At the HSE06 with spin-orbit coupling where it matters, at 300 K level, HfTe4 (P21/m) (carriers: holes) shows a HSE06 density-of-states hole mass m_dh of 0.37 m0.
According to HSE06 with spin-orbit coupling where it matters, at 300 K, Hg2Ca3Se5 (I-4m2, no. 119) has a HSE06 density-of-states hole mass m_dh of 1.55 m0.
According to HSE06 with spin-orbit coupling where it matters, at 300 K, CdAg2GeTeSe3 (P1, no. 1) (carriers: holes) has a HSE06 density-of-states hole mass m_dh of 0.52 m0.
According to HSE06 with spin-orbit coupling where it matters, at 300 K, SnCu2Tl2Te4 (Fmm2, no. 42) has a HSE06 density-of-states hole mass m_dh of 0.91 m0.
According to HSE06 with spin-orbit coupling where it matters, at 300 K, SnGa2Te (I-42d, no. 122) has a HSE06 density-of-states hole mass m_dh of 0.53 m0.
According to HSE06 with spin-orbit coupling where it matters, at 300 K, MgSiAsP (I212121, no. 24) has a HSE06 density-of-states hole mass m_dh of 0.42 m0.
According to HSE06 with spin-orbit coupling where it matters, at 300 K, stannite-type GaZn2CuSe4 has a HSE06 density-of-states hole mass m_dh of 0.69 m0.
At the HSE06 with spin-orbit coupling where it matters, at 300 K level, Pb2P2Se6 (P21/c, no. 14) shows a HSE06 density-of-states hole mass m_dh of 5.24 m0.
At the HSE06 with spin-orbit coupling where it matters, at 300 K level, GaCdCuS3 (Cm, no. 8) shows a HSE06 density-of-states hole mass m_dh of 1.93 m0.
According to HSE06 with spin-orbit coupling where it matters, at 300 K, Ag2SrSiS4 (I222, no. 23) has a HSE06 density-of-states hole mass m_dh of 0.43 m0.
At the HSE06 with spin-orbit coupling where it matters, at 300 K level, chalcopyrite-type SnZnP2 shows a HSE06 density-of-states hole mass m_dh of 0.75 m0.
At the HSE06 with spin-orbit coupling where it matters, at 300 K level, SnHgTl2Se4 (I-42m, no. 121) shows a HSE06 density-of-states hole mass m_dh of 0.70 m0.
According to HSE06 with spin-orbit coupling where it matters, at 300 K, CaPo (Fm-3m) has a HSE06 density-of-states hole mass m_dh of 0.47 m0.
At the HSE06 with spin-orbit coupling where it matters, at 300 K level, half-Heusler SnNiTi shows a HSE06 density-of-states hole mass m_dh of 3.86 m0.
At the HSE06 with spin-orbit coupling where it matters, at 300 K level, AgZn2GaSe4 (I-42m) shows a HSE06 density-of-states hole mass m_dh of 0.80 m0.
At the HSE06 with spin-orbit coupling where it matters, at 300 K level, CuBiOSe (P4/nmm, no. 129) shows a HSE06 density-of-states hole mass m_dh of 2.75 m0.
At the HSE06 with spin-orbit coupling where it matters, at 300 K level, Zn2SrP2 (P-3m1, no. 164) shows a HSE06 density-of-states hole mass m_dh of 0.48 m0.
According to HSE06 with spin-orbit coupling where it matters, at 300 K, MgCu2SiSe3S (Cm, no. 8) has a HSE06 density-of-states hole mass m_dh of 0.89 m0.
According to HSE06 with spin-orbit coupling where it matters, at 300 K, Cu2MgSiS4 (Pmn21) has a HSE06 density-of-states hole mass m_dh of 1.31 m0.
At the HSE06 with spin-orbit coupling where it matters, at 300 K level, Al2ZnGeN4 (Pmn21, no. 31) shows a HSE06 density-of-states hole mass m_dh of 2.68 m0.
At the HSE06 with spin-orbit coupling where it matters, at 300 K level, rocksalt PbTe shows a HSE06 density-of-states hole mass m_dh of 0.19 m0.
According to HSE06 with spin-orbit coupling where it matters, at 300 K, BeCu2SiTe4 (I-4, no. 82) (carriers: holes) has a HSE06 density-of-states hole mass m_dh of 0.37 m0.
According to HSE06 with spin-orbit coupling where it matters, at 300 K, Zn4HgSe5 (R3m, no. 160) has a HSE06 density-of-states hole mass m_dh of 0.81 m0.
According to HSE06 with spin-orbit coupling where it matters, at 300 K, Y2Te5O13 (P-1, no. 2) has a HSE06 density-of-states hole mass m_dh of 4.56 m0.